orthorhombic Sc13Mg3 in Amm2, #38 by r2SCAN meta-GGA => mean Bader effective charge Q_B of Mg -0.35 e
Ca3Hf2ZrN6 in C2/m by r2SCAN meta-GGA => mean Bader effective charge Q_B of Ca 1.43 e, mean Bader effective charge Q_B of Hf 2.37 e, mean Bader effective charge Q_B of Zr 2.32 e, mean Bader effective charge Q_B of N -1.89 e